First-principles data

Calculations on ferruccite (sodium fluoborate) with revPBE yield a calculated bandgap of 7.72 eV.

Experiment gives LiInTe2 (I-42d) a band gap of 1.46 eV (chalcopyrite). Calculations on chalcopyrite LiInTe2 [I-42d] with r2SCAN0 yield a calculated bandgap of 3.23 eV.